According to HISS, a (10-10) film of Y3PdAl3Si2 (about 12 Å thick (on the ordered crystal's own axes), with Lu for the outermost Y) has a DOS near EF (about ±0.2 eV) of 0.192 states/eV per atom.

At the r²SCAN+SOC level, a (001)-oriented tetragonal ScNbGe surface in I4/mmm, No. 139 (22.2 Å film) shows a DOS near EF (about ±0.2 eV) of 0.856 states/eV per atom.